Within r2SCAN+U+rVV10, MnF3 (manganese trifluoride) (space group P2/c) is found to have a ρ_calc of 4.31 g cm⁻³. Measurements on MnF3 (triclinic, distorted rhombohedral, P-1) find a density of 3.66 g/cm³ (powder, X-ray diffraction).
B4 Eu1 Ni2 Ru2 (space group P4_2mc) was studied in DFT-PBE, where its ρ_calc equals 8.51 g cm⁻³, its decomposition energy (negative if stable) equals 79 meV per atom, its E_coh per atom equals 5.88 eV atom⁻¹ and its total DOS at the Fermi energy equals 0.73 per eV per atom.
Within DFT-PBE, Rh3 Sn1 (space group I4/mmm) is found to have a ρ_calc of 11.47 g cm⁻³, an E_coh per atom of 5.35 eV atom⁻¹ and a total DOS at the Fermi energy of 0.73 per eV per atom.
Within DFT-r2SCAN, KCuO2 (potassium cuprate(III)) (space group Cmcm) is found to have a ρ_calc of 3.24 g cm⁻³, a decomposition energy (negative if stable) of -82 meV per atom and an E_coh per atom of 3.77 eV atom⁻¹.
Within r2SCAN+U, Fe3 Li3 Mn2 O8 (space group R-3m) is found to have a ρ_calc of 4.63 g cm⁻³, a decomposition energy (negative if stable) of 38 meV per atom and a total DOS at the Fermi energy of 0.16 per eV per atom.
Within r2SCAN+rVV10, Ac1 Cl6 La1 (space group P-3) is found to have a ρ_calc of 4.38 g cm⁻³, a decomposition energy (negative if stable) of 2 meV per atom and an E_coh per atom of 4.91 eV atom⁻¹.
Cs1 Cu1 O4 S1 (space group F-43m) was studied in DFT-r2SCAN, where its ρ_calc equals 3.69 g cm⁻³, its decomposition energy (negative if stable) equals 107 meV per atom and its E_coh per atom equals 4.14 eV atom⁻¹.
Sr6WMoO12 (space group R-3) was studied in DFT-r2SCAN, where its ρ_calc equals 5.19 g cm⁻³, its decomposition energy (negative if stable) equals 25 meV per atom and its E_coh per atom equals 5.83 eV atom⁻¹.